Computed values

wurtzite AlN alloyed with In at 8.33% of the cation sites ((0001)-oriented film at -3% biaxial strain, single Al44In4N48 special quasirandom structure) was studied in r2SCAN+rVV10 (remark: not checked against measurements), where its lattice constant a equals 3.044 Å and its lattice constant c equals 5.119 Å.

An In atom (with a share of the trapped electrons; neighbours O at 2.10, 2.18, 2.21 and 2.22 Å; nearest metal Ga at 2.91 Å; 4.66 Å from the defect) at interstitial H (charge -1; as a hydroxyl; nearest metals Ga at 2.4 Å, Zn at 2.5 Å, Ga at 2.8 Å, Ga at 2.9 Å and In at 3.0 Å) in amorphous In-Ga-Zn oxide (In:Ga:Zn = 4:2:3) was studied in HSE06 on r2SCAN geometries (remark: such values missed their lab check, which had only other elements; a learned potential made the glass; it may ionize in a larger cell; metals trap two of the electrons, and in HSE06 such forms are almost never as stable as charge +1; includes a lasting rearrangement of the glass; the sign means little, as η is near 1), where its quadrupole coupling C_Q of ¹¹⁵In equals -310 MHz and its field-gradient asymmetry η equals 0.99.

N(i) in 4H-carborundum (total spin moment of 1 μB in the +2 charge state and 0 μB in the +1 charge state) was studied in r2SCAN meta-GGA (remark: one charge would lose its carrier to a band; such energies were too low in their lab check), where its vertical emission energy if radiative (electron capture at charge +2) equals 2.30 eV and its vertical photoionization energy (hole release from charge +2) equals 0.30 eV.

A C atom (in C4H12NSi; bonded to N and 3 C) of the adsorbed product of the step O-H* + SiH2(NHtBu)2 → O-SiH2(NHtBu)* + tBuNH2 on α-cristobalite SiO2(101) with 4.9 single silanols per nm² (coverage 0.61 per nm²) was studied in PBEsol ΔSCF on r2SCAN+rVV10 geometries (remark: not checked against measurements; the product may have lower forms), where its core-level C 1s binding-energy shift (relative to C bonded to N and 3 C in gaseous SiH2(NHtBu)2) equals 0.26 eV.

5-atom Rh cluster on the Cu(100) surface (lowest total energy among the structures sampled, no cluster-surface reaction) was studied in DFT (PBEsol) (remark: the same calculation in r2SCAN+rVV10 missed its lab check; a larger cell may hold a lower, longer shape), where its energy to detach one atom as an isolated adatom equals 0.78 eV.

interstitial F at the coincidence interface of Al-terminated θ-CuAl2(001) with two sheets of graphene (solute coverage of one atom per 1.08 nm², surface unit cells matched 3:20, relative rotation 15°, 3.5% and -0.4% strain on graphene) was studied in r2SCAN+rVV10 (remark: not checked against measurements; an idealized interface, with no sites tried inside the graphene), where its free-surface segregation energy from an interstitial site in bulk CuAl2 (negative if bound) (solute on the CuAl2 fracture surface) equals -1.41 eV.

The reaction O-H* + HfCpCl3 → O-HfCl3* + CpH (HfCpCl3 = trichloro(cyclopentadienyl)hafnium) at a full inhibitor layer of bis(dimethylamino)dimethylsilane (bound by SiMe2(NMe2)2 + H* → SiC4H12N* + C2H7N; 1.7 per nm²), less one molecule per cell, on amorphous HfO2 with 6.7×10¹⁴ OH/cm² (cell footprint 1.19 nm²) was studied in r2SCAN+rVV10 (remark: not checked against measurements; one patch of a glass that a learned potential made; other bonds change too), where its reaction energy (from the separated reactants to the separated products) equals -0.67 eV.

Within HSE06 hybrid DFT, Ag on Zn's site in wurtzite ZnO in P63mc (charge 0, spin 1/2, about C3v symmetry, nucleus: Ag with 4 O at 2.08 to 2.21 Å, part of the defect and with the most spin) (remark: transition-metal guests' couplings missed their lab check; the orbital term is left out, and may be large) is found to have a principal ¹⁰⁷Ag hyperfine value (smallest in size) of 35.6 MHz, a principal ¹⁰⁷Ag hyperfine value (middle in size) of 137 MHz, a principal ¹⁰⁷Ag hyperfine value (largest in size) of 137 MHz and a core-polarization part of the isotropic ¹⁰⁷Ag hyperfine coupling of 16.7 MHz.

Within PBE0-D3(BJ)/SMD//B3LYP-D4 with 12 explicit outer waters, the formation of [MoF4(H2O)2] and H2O from [MoF3(OH)(H2O)2] and HF in aqueous solution (remark: not checked against measurements, and ωB97M-V/SMD's mean absolute error on binding constants is 1.8 log units) is found to have a log10 of the equilibrium constant at 25 °C of 2.8.

Within scalar-relativistic r2SCAN, an isolated system of one neutral manganese atom and one neutral gold atom (energetically most favorable electronic state identified) is found to have a highest occupied orbital energy (1.3 Å apart) of -3.63 eV, a highest occupied orbital energy (1.4 Å apart) of -3.55 eV, a highest occupied orbital energy (1.5 Å apart) of -3.11 eV, a highest occupied orbital energy (1.6 Å apart) of -3.60 eV, a highest occupied orbital energy (1.8 Å apart) of -4.11 eV and a highest occupied orbital energy (2 Å apart) of -4.40 eV.

Within r2SCAN+rVV10, the reaction Hf-N + H2O → Hf-OH + H-N of one molecule with one Hf-N bond in Hf2Si2O5N2 (amorphous) (one selected typical bond of 2.08 Å, first shell of 5 O + 2 N around the attacked Hf and 1 Si + 2 Hf around the departing N, where the angles to the bond are 106° and 122°) (remark: barely checked against measurements; a learned potential made the glass; other bonds change too; probably about 0.2 eV too low, to judge by coupled cluster on molecules; the search is unsure in glasses with a metal; includes the molecule's move from another atom, where it may react more easily; the attacked bond doesn't fully break) is found to have an activation barrier (from the molecule's lowest state beside the bond) of 1.67 eV.

Within rev-vdW-DF2, Ru(tmm)(CO)2 adsorbed on Ru(10-11) (tmm: trimethylenemethane) is found to have a shortest bond from adsorbate Ru to surface Ru of 2.62 Å, a shortest bond from adsorbate C to surface Ru of 2.04 Å, a shortest bond from adsorbate O to surface Ru of 2.25 Å, a longest C-C bond length within the adsorbate of 1.47 Å, a longest Ru-C bond length within the adsorbate of 2.38 Å and a Ru-H bond length within the adsorbate of 2.00 Å.

Within r2SCAN with half a core hole, an O atom (neighbours Ga at 1.83 Å (which has 4 O), Zn at 1.96 Å (4 O), In at 2.04 Å (5 O)) in amorphous oxide with a metal composition of In:Ga:Zn = 5:1:6 (pristine structure from quench run 1, 1 eV line broadening, absolute energy scale set by the measured peak of ZnO) (remark: not checked against measurements; a learned potential made the glass) is found to have a peak cross-section of the O K-edge absorption (the only peak) of 1.55 Mb.

YZnSn in P6_3/mmc (relaxed using the r2SCAN functional) was studied in HSE06 + Boltzmann transport with a constant mean free path (remark: the same calculation in r2SCAN missed its lab check), where its apparent carrier density from the size of the mean Hall coefficient at 295 K equals 0.459 ×10²² cm⁻³ and its Hall mobility at 295 K per nm of mean free path equals 2.43 cm²/(V s).

An O atom (bonded to 2 Ga and 2 Zn; 3.27 Å from the defect) at an O vacancy holding one H (charge -1; as H on metal; the missing O was bonded to 2 Ga and 1 Zn; nearest metals Zn at 1.2 Å, Ga at 1.8 Å, Ga at 2.2 Å, Zn at 3.1 Å and Zn at 3.6 Å) in amorphous In-Ga-Zn oxide (In:Ga:Zn = 1:3:2) was studied in r2SCAN meta-GGA (remark: such values missed their lab check; a learned potential made the glass; metals trap two of the electrons, and in HSE06 such forms are almost never as stable as charge +1; includes a lasting rearrangement of the glass), where its quadrupole coupling C_Q of ¹⁷O equals 2.28 MHz and its field-gradient asymmetry η equals 0.78.

an isolated system of one neutral indium atom and one neutral mercury atom (state: lowest found, energy reference: free atoms) was studied in scalar-relativistic PBE0 (remark: not checked against measurements), where its interaction energy (0.4 Å apart) equals 8557.5 eV, its interaction energy (0.45 Å apart) equals 5973.5 eV, its interaction energy (0.5 Å apart) equals 4315.8 eV, its interaction energy (0.6 Å apart) equals 2416.4 eV, its interaction energy (0.7 Å apart) equals 1398.6 eV and its interaction energy (0.8 Å apart) equals 832.5 eV.